Relaxed structures from a DFT study of the etch step (*O)SiF3 + Cl2(g) → *OCl + SiClF3(g) (Cl2 breaking the last Si-O back bond; once the site has reacted with 2 HF) on α-cristobalite SiO2(101) with 4.9 NH2 per nm²

They can include metastable forms, forms that only their symmetry keeps from distorting, and reference structures, such as a clean host or a free molecule. Many lattices were held, and may come from another functional. Learned potentials proposed many of the starting structures, and made any amorphous part.

A slab (2 Cl, 3 F, 24 H, 7 N, 56 O and 32 Si atoms), relaxed in r2SCAN+rVV10 with the first 40 atoms held:
124
Lattice="12.8567 0 0 -2.0524 12.6918 0 0 0 25" pbc="T T F"
H 7.08 2.814 6
H 3.353 5.987 6
H -0.375 9.16 6
H 8.755 12.333 6
H 1.73 0.184 6.474
H 10.859 3.357 6.474
H 7.132 6.53 6.474
H 3.405 9.703 6.474
O 5.86 1.102 7.332
O 2.133 4.275 7.332
O 11.262 7.448 7.332
O 7.535 10.621 7.332
Si 6.589 2.542 7.355
Si 2.862 5.715 7.355
Si -0.866 8.888 7.355
Si 8.264 12.061 7.355
Si 2.254 0.295 7.843
O 9.267 0.518 7.774
Si 11.383 3.467 7.843
O 5.539 3.691 7.774
Si 7.656 6.64 7.843
O 1.812 6.864 7.774
Si 3.929 9.813 7.843
O 10.941 10.037 7.774
O 0 2.816 7.898
O 9.129 5.989 7.898
O 5.402 9.162 7.898
O 1.675 12.335 7.898
Si 5.232 0.017 8.345
O 2.383 1.84 8.29
Si 1.505 3.19 8.345
O 11.512 5.013 8.29
Si 10.634 6.363 8.345
O 7.785 8.186 8.29
Si 6.907 9.536 8.345
O 4.058 11.358 8.29
O 7.806 2.577 8.414
O 4.078 5.75 8.414
O 0.351 8.923 8.414
O 9.481 12.096 8.414
Si 9.102 1.719 8.844
O 10.409 2.669 8.87
Si 5.378 4.892 8.851
O 6.683 5.843 8.866
Si 1.65 8.065 8.853
O 2.953 9.021 8.866
Si 10.778 11.238 8.851
O -0.771 12.19 8.868
O 5.265 0.653 9.825
O 1.564 3.85 9.813
O 10.677 7.009 9.819
O 6.909 10.179 9.824
O 5.193 4.3 10.347
O 8.896 1.145 10.351
O 1.449 7.501 10.353
O 10.565 10.683 10.354
Si 4.629 0.442 11.288
O 0.237 2.183 11.316
Si 0.972 3.623 11.289
O 9.198 5.45 11.317
Si 10.063 6.822 11.295
O 5.724 8.348 11.291
Si 6.316 9.861 11.298
O 1.893 11.677 11.383
O 3.529 1.601 11.545
O -0.082 4.795 11.62
O 9.091 8.061 11.625
O 5.068 10.79 11.712
Si 9.574 1.411 11.787
O 11.012 0.71 11.909
Si 5.759 4.412 11.858
O 3.517 7.028 11.94
Si 2.034 7.652 11.857
Si -1.716 10.855 11.855
O 7.249 3.772 11.972
O -0.248 10.184 11.95
H 5.103 11.724 11.952
O 9.697 2.978 12.147
Si 8.756 4.291 12.348
O 2.114 9.203 12.32
O 7.538 10.024 12.349
O -1.549 12.407 12.29
O 5.803 0.505 12.416
Si 12.527 1.1 12.371
O 2.172 3.666 12.377
O 5.832 5.934 12.372
O 11.268 6.783 12.371
Si 5.05 7.357 12.38
Si 1.268 10.569 12.37
H 6.33 1.311 12.473
Si 3.414 2.691 12.754
O 4.802 3.532 12.829
Si -0.281 5.915 12.785
Si 8.834 9.158 12.799
O 8.595 0.713 12.909
O 1.04 6.855 12.859
O 10.145 10.12 12.897
N -0.169 1.755 13.934
N 8.979 4.88 13.926
N 5.263 8.033 13.926
N 1.302 11.245 13.972
H 1.318 12.266 14.043
H -0.353 2.749 14.06
H 8.746 5.852 14.117
H 4.948 8.986 14.071
N 3.152 1.897 14.237
N -0.531 5.156 14.29
N 8.561 8.387 14.293
Si 8.686 0.558 14.498
H 2.179 1.839 14.526
H 11.349 5.052 14.549
H 7.573 8.294 14.522
H 0.625 10.879 14.631
H 12.322 1.236 14.722
H 8.76 4.292 14.718
H 4.998 7.485 14.734
F 7.408 11.96 14.928
H 3.76 2.098 15.017
F 7.253 0.568 15.117
F 9.463 1.787 15.118
H 0.027 5.449 15.079
H 9.077 8.715 15.097
Cl 3.169 10.707 15.255
Cl 4.808 10.237 16.528

A slab (2 Cl, 3 F, 24 H, 7 N, 56 O and 32 Si atoms), relaxed in r2SCAN+rVV10 with the first 40 atoms held:
124
Lattice="12.8567 0 0 -2.0524 12.6918 0 0 0 25" pbc="T T F"
H 7.08 2.814 6
H 3.353 5.987 6
H -0.375 9.16 6
H 8.755 12.333 6
H 1.73 0.184 6.474
H 10.859 3.357 6.474
H 7.132 6.53 6.474
H 3.405 9.703 6.474
O 5.86 1.102 7.332
O 2.133 4.275 7.332
O 11.262 7.448 7.332
O 7.535 10.621 7.332
Si 6.589 2.542 7.355
Si 2.862 5.715 7.355
Si -0.866 8.888 7.355
Si 8.264 12.061 7.355
Si 2.254 0.295 7.843
O 9.267 0.518 7.774
Si 11.383 3.467 7.843
O 5.539 3.691 7.774
Si 7.656 6.64 7.843
O 1.812 6.864 7.774
Si 3.929 9.813 7.843
O 10.941 10.037 7.774
O 0 2.816 7.898
O 9.129 5.989 7.898
O 5.402 9.162 7.898
O 1.675 12.335 7.898
Si 5.232 0.017 8.345
O 2.383 1.84 8.29
Si 1.505 3.19 8.345
O 11.512 5.013 8.29
Si 10.634 6.363 8.345
O 7.785 8.186 8.29
Si 6.907 9.536 8.345
O 4.058 11.358 8.29
O 7.806 2.577 8.414
O 4.078 5.75 8.414
O 0.351 8.923 8.414
O 9.481 12.096 8.414
Si 9.103 1.721 8.842
Si 1.649 8.066 8.847
O 10.41 2.672 8.87
Si 5.376 4.893 8.851
O 6.683 5.842 8.867
O 2.955 9.017 8.868
Si 10.78 11.238 8.854
O -0.774 12.194 8.865
O 5.286 0.628 9.845
O 1.54 3.835 9.821
O 10.686 7.006 9.819
O 6.921 10.164 9.833
O 8.893 1.144 10.341
O 5.161 4.317 10.344
O 1.428 7.485 10.339
O 10.58 10.678 10.357
O 1.683 11.656 11.184
Si 4.541 0.373 11.251
O 0.205 2.158 11.33
Si 0.946 3.597 11.296
O 9.279 5.368 11.304
Si 10.07 6.78 11.287
O 5.685 8.326 11.268
Si 6.303 9.827 11.289
O 3.506 1.593 11.517
O -0.098 4.779 11.638
O 9.05 7.985 11.611
O 5.068 10.778 11.7
Si 9.52 1.364 11.805
Si 2.01 7.648 11.838
H 5.152 11.73 11.835
O 10.968 0.681 11.922
O 7.231 3.807 11.919
Si 5.735 4.408 11.854
O 3.484 7.001 11.931
Si -1.737 10.83 11.876
O -0.283 10.151 12.037
O 9.616 2.909 12.263
O 2.115 9.205 12.27
Si 1.258 10.576 12.319
O -1.601 12.381 12.331
Si 12.477 1.081 12.386
O 2.145 3.637 12.382
Si 8.726 4.272 12.356
O 5.8 5.93 12.395
O 11.261 6.785 12.378
Si 5.013 7.342 12.362
O 7.498 9.944 12.377
O 5.635 0.328 12.468
Si 3.405 2.674 12.734
O 8.519 0.582 12.84
O 4.768 3.544 12.821
Si -0.291 5.912 12.791
Si 8.81 9.085 12.786
O 1.024 6.862 12.858
O 10.103 10.062 12.873
H 3.258 12.412 13.164
N 1.61 11.318 13.821
N -0.236 1.757 13.945
N 8.899 4.918 13.922
N 5.189 8.065 13.904
H -0.369 2.763 14.037
H 8.738 5.918 14.04
H 4.906 9.037 13.973
H 1.199 12.225 14.034
N 3.141 1.885 14.224
Si 7.981 0.825 14.313
N -0.547 5.172 14.305
N 8.561 8.298 14.279
H 2.17 1.848 14.523
F 7.117 2.128 14.482
H 11.334 5.065 14.568
H 7.586 8.231 14.558
H 1.655 10.742 14.65
H 12.153 1.287 14.711
H 8.479 4.41 14.69
H 4.828 7.552 14.698
F 5.085 12.293 14.819
H 3.756 2.106 14.994
H 0.015 5.46 15.091
H 9.144 8.556 15.061
F 9.187 1.008 15.315
Cl 9.441 11.386 15.799
Cl 7.788 10.936 16.807

A slab (1 Cl, 24 H, 7 N, 56 O and 31 Si atoms), relaxed in r2SCAN+rVV10 with the first 40 atoms held:
119
Lattice="12.8567 0 0 -2.0524 12.6918 0 0 0 25" pbc="T T F"
H 7.08 2.814 6
H 3.353 5.987 6
H -0.375 9.16 6
H 8.755 12.333 6
H 1.73 0.184 6.474
H 10.859 3.357 6.474
H 7.132 6.53 6.474
H 3.405 9.703 6.474
O 5.86 1.102 7.332
O 2.133 4.275 7.332
O 11.262 7.448 7.332
O 7.535 10.621 7.332
Si 6.589 2.542 7.355
Si 2.862 5.715 7.355
Si -0.866 8.888 7.355
Si 8.264 12.061 7.355
Si 2.254 0.295 7.843
O 9.267 0.518 7.774
Si 11.383 3.467 7.843
O 5.539 3.691 7.774
Si 7.656 6.64 7.843
O 1.812 6.864 7.774
Si 3.929 9.813 7.843
O 10.941 10.037 7.774
O 0 2.816 7.898
O 9.129 5.989 7.898
O 5.402 9.162 7.898
O 1.675 12.335 7.898
Si 5.232 0.017 8.345
O 2.383 1.84 8.29
Si 1.505 3.19 8.345
O 11.512 5.013 8.29
Si 10.634 6.363 8.345
O 7.785 8.186 8.29
Si 6.907 9.536 8.345
O 4.058 11.358 8.29
O 7.806 2.577 8.414
O 4.078 5.75 8.414
O 0.351 8.923 8.414
O 9.481 12.096 8.414
Si 9.105 1.724 8.836
O 10.41 2.673 8.871
Si 5.377 4.893 8.851
O 6.684 5.842 8.866
Si 1.649 8.066 8.851
O 2.956 9.017 8.866
Si 10.779 11.237 8.854
O -0.774 12.193 8.866
O 5.259 0.644 9.832
O 1.557 3.848 9.813
O 10.683 7.001 9.822
O 6.908 10.174 9.829
O 8.913 1.157 10.346
O 1.436 7.489 10.345
O 5.19 4.31 10.35
O 10.571 10.674 10.354
Si 4.612 0.41 11.294
O 0.24 2.162 11.315
Si 0.972 3.605 11.289
O 9.241 5.405 11.321
Si 10.077 6.795 11.296
O 5.752 8.311 11.276
Si 6.323 9.834 11.3
O 1.848 11.661 11.36
O 3.523 1.585 11.562
O -0.093 4.767 11.63
O 9.085 8.016 11.63
O 5.063 10.732 11.737
Si 9.589 1.405 11.782
Si 2.031 7.643 11.843
O 11.015 0.701 11.939
Si 5.755 4.406 11.863
O 3.515 7.005 11.901
O -0.231 10.148 11.939
Si -1.688 10.826 11.853
O 7.247 3.773 11.963
H 5.096 11.648 12.041
O 9.682 2.949 12.222
O 2.121 9.18 12.322
O -1.546 12.381 12.288
O 5.771 0.459 12.436
Si 12.544 1.076 12.376
H 6.43 1.162 12.414
O 2.173 3.659 12.371
Si 8.748 4.277 12.364
O 5.827 5.924 12.402
O 11.278 6.772 12.378
Si 5.039 7.341 12.356
O 7.545 9.992 12.354
Si 1.279 10.564 12.409
O 8.483 0.614 12.761
Si 3.415 2.684 12.758
O 4.797 3.534 12.833
Si -0.273 5.898 12.785
Si 8.848 9.133 12.789
O 1.055 6.825 12.853
O 10.158 10.086 12.885
N -0.131 1.733 13.938
N 8.936 4.9 13.938
N 5.19 8.055 13.905
H 4.823 8.999 13.975
N 1.397 11.214 13.963
H -0.327 2.725 14.065
H 8.737 5.888 14.081
H 1.352 12.218 14.108
N 3.153 1.933 14.261
N -0.527 5.153 14.3
N 8.573 8.371 14.292
Cl 8.877 0.664 14.398
H 2.178 1.818 14.523
H 7.592 8.296 14.547
H 11.353 5.057 14.562
H 12.357 1.206 14.718
H 8.592 4.356 14.717
H 4.843 7.512 14.686
H 1.098 10.701 14.776
H 3.729 2.188 15.048
H 0.035 5.448 15.084
H 9.133 8.652 15.083

A slab (1 Cl, 24 H, 7 N, 56 O and 31 Si atoms), relaxed in r2SCAN+rVV10 with the first 40 atoms held:
119
Lattice="12.8567 0 0 -2.0524 12.6918 0 0 0 25" pbc="T T F"
H 7.08 2.814 6
H 3.353 5.987 6
H -0.375 9.16 6
H 8.755 12.333 6
H 1.73 0.184 6.474
H 10.859 3.357 6.474
H 7.132 6.53 6.474
H 3.405 9.703 6.474
O 5.86 1.102 7.332
O 2.133 4.275 7.332
O 11.262 7.448 7.332
O 7.535 10.621 7.332
Si 6.589 2.542 7.355
Si 2.862 5.715 7.355
Si -0.866 8.888 7.355
Si 8.264 12.061 7.355
Si 2.254 0.295 7.843
O 9.267 0.518 7.774
Si 11.383 3.467 7.843
O 5.539 3.691 7.774
Si 7.656 6.64 7.843
O 1.812 6.864 7.774
Si 3.929 9.813 7.843
O 10.941 10.037 7.774
O 0 2.816 7.898
O 9.129 5.989 7.898
O 5.402 9.162 7.898
O 1.675 12.335 7.898
Si 5.232 0.017 8.345
O 2.383 1.84 8.29
Si 1.505 3.19 8.345
O 11.512 5.013 8.29
Si 10.634 6.363 8.345
O 7.785 8.186 8.29
Si 6.907 9.536 8.345
O 4.058 11.358 8.29
O 7.806 2.577 8.414
O 4.078 5.75 8.414
O 0.351 8.923 8.414
O 9.481 12.096 8.414
Si 9.104 1.723 8.838
Si 1.649 8.066 8.848
O 10.41 2.673 8.87
Si 5.377 4.893 8.852
O 6.684 5.843 8.866
O 2.955 9.016 8.868
Si 10.779 11.238 8.854
O -0.775 12.194 8.865
O 5.277 0.634 9.841
O 1.545 3.847 9.814
O 10.676 6.998 9.824
O 6.915 10.17 9.83
O 8.91 1.146 10.34
O 5.179 4.313 10.348
O 1.427 7.486 10.34
O 10.579 10.674 10.356
O 1.682 11.661 11.189
Si 4.537 0.381 11.251
O 0.217 2.171 11.324
Si 0.956 3.612 11.291
O 9.281 5.366 11.332
Si 10.073 6.779 11.299
O 5.694 8.331 11.265
Si 6.304 9.837 11.291
O 3.49 1.6 11.505
O -0.094 4.788 11.633
O 9.06 7.986 11.634
O 5.072 10.786 11.715
Si 9.552 1.363 11.795
Si 2.017 7.651 11.836
O 11 0.691 11.937
Si 5.744 4.406 11.861
O 3.491 7.003 11.922
Si -1.724 10.828 11.87
H 5.192 11.721 11.934
O 7.239 3.805 11.957
O -0.276 10.135 12.024
O 9.632 2.897 12.274
O 2.123 9.207 12.271
Si 1.26 10.576 12.32
O -1.564 12.383 12.304
Si 12.519 1.081 12.38
O 2.156 3.66 12.374
Si 8.742 4.257 12.378
O 5.806 5.932 12.394
O 11.274 6.792 12.381
Si 5.019 7.345 12.354
O 7.509 9.955 12.366
O 5.632 0.374 12.455
O 8.478 0.492 12.728
Si 3.405 2.679 12.723
O 4.771 3.544 12.825
Si -0.28 5.917 12.79
Si 8.818 9.105 12.791
O 1.036 6.863 12.861
O 10.109 10.085 12.881
H 3.294 12.491 13.186
N 1.585 11.312 13.83
N -0.159 1.737 13.944
N 8.94 4.892 13.948
N 5.19 8.069 13.898
H 4.89 9.036 13.959
H 1.19 12.232 14.022
H -0.349 2.731 14.064
H 8.741 5.882 14.084
N 3.13 1.885 14.21
N -0.533 5.169 14.303
N 8.564 8.343 14.298
Cl 8.85 0.468 14.366
H 2.148 1.827 14.473
H 11.346 5.065 14.56
H 7.586 8.26 14.56
H 12.303 1.217 14.717
H 8.583 4.355 14.727
H 4.822 7.555 14.688
H 1.563 10.738 14.661
H 3.706 2.142 14.998
H 0.022 5.466 15.091
H 9.129 8.63 15.083
